| crystal | symmetry | theory | mean interband contribution to Im ε between 800 and 2500 nm | average 700–1350 nm optical absorption per particle volume for a small spherical nanoparticle in water [μm² per μm³] | average 400–700 nm optical absorption per particle volume for a small spherical nanoparticle in water [μm² per μm³] |
|---|---|---|---|---|---|
| Ti5Al2C3 | R-3m, no. 166 | r2SCAN | 24.8 | 6.18 | 12.3 |
| Y4ZnSe3 | I4/mmm | r2SCAN | 20.7 | 9.4 | 25.0 |
| Sc2Zr3N4 | C2/m | r2SCAN | 30.9 | 6.4 | 27.5 |
| ScMgMo | P4/nmm, no. 129 | r2SCAN | 48.0 | 4.4 | 13.9 |
| La3Au2N | Cmcm, no. 63 | r2SCAN+rVV10 | 32.4 | 7.1 | 27.9 |
| Cu5Ge | P-62m, no. 189 | r2SCAN | 34.3 | 2.94 | 20.9 |
| Ti3SnO | Cmcm, no. 63 | r2SCAN | 37.2 | 5.2 | 16.3 |
| HfTaC2 | R-3m | r2SCAN | 12.4 | 11.1 | 17.3 |
| ordered PtIn0.5Ga0.5 | P21/m, no. 11 | r2SCAN | 18.9 | 7.0 | 16.3 |
| ZrTa2N | P4/nmm, no. 129 | r2SCAN | 42.8 | 4.2 | 19.7 |
| B2 PdCu | Pm-3m | r2SCAN | 22.9 | 5.6 | 19.0 |
| Nb6GeC3 | P21/m, no. 11 | r2SCAN | 44.3 | 4.4 | 13.1 |
| TiTeS | P3m1, no. 156 | r2SCAN+rVV10 | 23.0 | 5.2 | 16.9 |
| Y3IrGa3 | C2/m, no. 12 | r2SCAN | 31.6 | 6.2 | 18.0 |
| Co3Ni7 | C2/m | r2SCAN | 40.5 | 3.6 | 12.0 |
| Hf4PdCu | Cmmm, no. 65 | r2SCAN | 35.7 | 4.6 | 12.6 |